Calculated properties

RPBE//r²SCAN+rVV10 gives the reaction Zr* + 4 F* + 4 Sn(acac)2(g) → Zr vacancy + Zr(acac)4(g) + 4 SnF(acac)(g) at a top Zr atom (originally bonded to already come out onto the surface, 6.4 Å from its site, and has 6 F) on ZrO₂(-111) (monoclinic, fluorinated surface, 18.0 F/nm²) (with surface reconstruction, 1.33 nm² surface cell) (remark: r2SCAN+rVV10 missed its lab check on which materials etch; the surface has many rebuilt forms, and lower ones may exist; the surface is metastable, as it has a lower form) a ΔE_overall per atom removed of 0.61 eV. ωB97X-D3(BJ) gives the product complex of the gas-phase reaction SiCl3(CH2CH2CH3) + Si(NH2)4 → Si(NH2)3(NHSiCl2(CH2CH2CH3)) + HCl (singlet; second reactant: a molecular model of an amino group; surface modeled: silicon nitride) an entropy with respect to the infinitely separated reactants (298 K, 1 bar) of -160.2 J/(mol K) and a net charge of the first reactant fragment from Hirshfeld population analysis of -0.15 e. scalar-relativistic r²SCAN predicts that the Ru + Ir system (two neutral atoms in free space) (most stable electronic state found within the spin-unrestricted approach) has a net number of unpaired electrons at 0.4 Å of 3, a net number of unpaired electrons at 0.45 Å of 3, a net number of unpaired electrons at 0.5 Å of 3, a net number of unpaired electrons at 0.6 Å of 5, a net number of unpaired electrons at 0.7 Å of 5 and a net number of unpaired electrons at 0.8 Å of 5. DFT (r2SCAN) predicts that an O atom (bonded to 3 In and 1 Zn; to 2 In and 1 Zn without the defect; 3.79 Å from the defect) at interstitial H (charge -1; as a hydroxyl; nearest metals Zn at 2.4 Å, Ga at 2.4 Å, Ga at 2.8 Å, Ga at 3.4 Å and Ga at 3.6 Å) in a-InGaZnO₄ (cooling rate 270 K/ps) (remark: such values missed their lab check; a learned potential made the glass; metals trap two of the electrons, and in HSE06 such forms are almost never as stable as charge +1; includes a lasting rearrangement of the glass) has a ¹⁷O NMR quadrupolar coupling parameter C_Q of -1.02 MHz and a quadrupole asymmetry parameter η of 0.08. ωB97M-V without VV10//ωB97X-D3(BJ) gives gaseous GaMe(NH3) (name: ammine(methyl)gallium) (remark: not checked against measurements) an isotropic static electronic polarizability of 11.0 Å³. ωB97M-V//ωB97X-D3(BJ) predicts that F loss from ScF₂⁺ to give ScF⁺ in the gas phase (remark: not checked against measurements; unsure, as CCSD(T) disagrees) has a D(0 K) of 5.85 eV. r²SCAN+rVV10//rev-vdW-DF2 gives the COH_ad → OH_ad + Cad step on the Si-terminated PtSi(011) slab (bulk cell with b < a < c) (remark: the same calculation in rev-vdW-DF2 missed its lab check; the surface itself rearranges) an activation energy from the adsorbed reactant of 1.51 eV. RPBE//r²SCAN+rVV10 predicts that the etch step (*Ge)GeF3 + HF(g) → *GeH + GeF4(g) (HF breaking the last Ge-Ge back bond; once the site has reacted with 2 HF) on Ge(100)-(2×1), with one H on each dimer atom (1.28 nm² cell) (remark: r2SCAN+rVV10 missed its lab check on barriers; a lower path may exist; may include the relief of strain in an etched pit) has an activation energy of the reverse reaction starting from the adsorbed products of 1.16 eV.